Crystal  Functional  Remark  Electron Schottky barrier [eV]  Hole Schottky barrier [eV]
BP(001) covered by MoB  r2SCAN with HSE06 band edges  this method failed its lab check  1.59  0.35
AlGaAs2(110) covered by WIr3  r2SCAN with HSE06 band edges  this method failed its lab check  0.72  1.02
GaP(110) covered by NiSi  r2SCAN with HSE06 band edges  this method failed a lab check: a barrier's change between two contacts on one III–V crystal; this method failed a lab check: a barrier's change between two nitrides or other such compounds on Si or Ge  1.19  1.04
P63/mmc Ti3SiC2(0001) on P2/c ScNbO4(010)  r2SCAN+rVV10 with HSE06 band edges  this method failed a lab check: a barrier's change between two metals on one substrate  0.62  4.51